Crystal & Space group & Case & Functional & Remark & Total (electronic + ionic) dielectric constant & experiment \\
\hline
LuCN2F & Cmcm & - & DFT (PBEsol) & - & 12 & - \\
ZrO2 & Pbca, no. 61 & keeping the SnO2 lattice & DFT (PBEsol) & - & 21 & ZrO2 (phase not stated): static permittivity 25 (gate dielectric) \\
Ba4SbTe2Cl & I4/mmm, no. 139 & - & r²SCAN+D3(BJ) & doubtful & 16 & - \\
RbAg2YCl6 & R-3, no. 148 & - & DFT (PBEsol) & - & 7 & - \\